{"formula": "a free-standing (10-10) film of 4 cation layers cut from hexagonal (P-3m1) La2O3", "case": "indexed on a 3.9 × 3.9 × 6.1 Å cell, 2×1 cell, with 2 H2O taken up on each face per 48 Å² cell", "xc": "r²SCAN+rVV10", "remark": "not checked against measurements; sensitive to the arrangement of H", "average bond length d_avg of O coordinated to 4 metal atoms at the surface with lower E_vac [Å]": 2.38, "mean net Bader charge of O with 4 nearest-neighbor cations at the face with the lower E_vac [e]": -1.36, "average bond length d_avg of O coordinated to 5 metal atoms at the surface with lower E_vac [Å]": 2.61, "mean net Bader charge of O with 5 nearest-neighbor cations at the face with the lower E_vac [e]": -1.40, "mean bond distance of OH bridging 2 cations on the side with the lower vacuum level [Å]": 2.44, "mean q_Bader of OH bound to 2 cations (face with lower E_vac) [e]": -0.75}